{"formula": "ordered Sc₀.₅In₀.₅N", "sg": "P4/mmm", "case": "uniaxial strain ε = +1.2% along [110]", "xc": "DFT-LDA", "strain energy [meV per atom]": 1.516, "applied uniaxial stress (σ > 0 for tension) [GPa]": 3.294}
{"formula": "NaInI2O6", "sg": "Pc", "case": "+1.5% biaxial strain in the (001) plane, other dimensions held", "xc": "DFT (PBEsol)", "strain energy [meV per atom]": 1.836, "mean in-plane stress σ∥ (positive = tensile) [GPa]": 1.115}
{"formula": "ordered WGe₀.₅Si₁.₅", "sg": "Cmmm", "case": "uniaxial strain ε = -2% along [100]", "xc": "SevenNet-0 (machine-learned potential)", "strain energy [meV per atom]": 2.256, "applied uniaxial stress (σ > 0 for tension) [GPa]": -2.591}
{"formula": "GeSi₁₁", "sg": "Cm", "case": "(001) plane strained biaxially by +2.4%", "xc": "DFT (PBE)", "strain energy [meV per atom]": 12.96, "mean in-plane stress σ∥ (positive = tensile) [GPa]": 4.054}
{"formula": "LiInHf2O6", "sg": "R3", "case": "+2% uniaxial strain along [0001]", "xc": "DFT (PBEsol)", "strain energy [meV per atom]": 1.982, "applied uniaxial stress (σ > 0 for tension) [GPa]": 2.898}
{"formula": "Ti₃VC₂N₂", "sg": "Cm", "case": "-3.6% (001) biaxial strain, out-of-plane dimension fixed", "xc": "GFN1-xTB (tight binding)", "strain energy [meV per atom]": 44.76, "mean in-plane stress σ∥ (positive = tensile) [GPa]": -24.82}
{"formula": "InGa2AlSe6", "sg": "R3", "case": "+1.6% biaxial strain in the (0001) plane, other dimensions held", "xc": "DFT (PBEsol)", "strain energy [meV per atom]": 5.950, "mean in-plane stress σ∥ (positive = tensile) [GPa]": 2.628}
{"formula": "LaIr₃", "sg": "R3̄m", "case": "+1.6% (0001) biaxial strain, out-of-plane dimension fixed", "xc": "DFT (PBEsol)", "strain energy [meV per atom]": 13.05, "mean in-plane stress σ∥ (positive = tensile) [GPa]": 6.921}
{"formula": "Mn₃Fe₃Ga₂", "sg": "Amm2", "case": "(010) plane strained biaxially by +1.5%", "xc": "SevenNet-0 (machine-learned potential)", "strain energy [meV per atom]": 2.946, "mean in-plane stress σ∥ (positive = tensile) [GPa]": 2.580}
{"formula": "CaZnCl₄", "case": "two-dimensional structure, biaxially strained in plane by +1.5%", "xc": "PBE+D4", "strain energy [meV per atom]": 2.294, "mean in-plane 2D stress (positive = tensile) [N/m]": 0.591}
{"formula": "Cd₅ZnTe₆", "sg": "P3m1", "case": "(112̄0) plane strained biaxially by +2.25%", "xc": "PET-OMAD-S (machine-learned potential)", "strain energy [meV per atom]": 6.997, "mean in-plane stress σ∥ (positive = tensile) [GPa]": 1.479}
{"formula": "MnFe₂Ni₃", "sg": "Pmma", "case": "+1.5% strain along [001], no Poisson relaxation", "xc": "MEAM (force field)", "strain energy [meV per atom]": 2.158, "applied uniaxial stress (σ > 0 for tension) [GPa]": 3.926}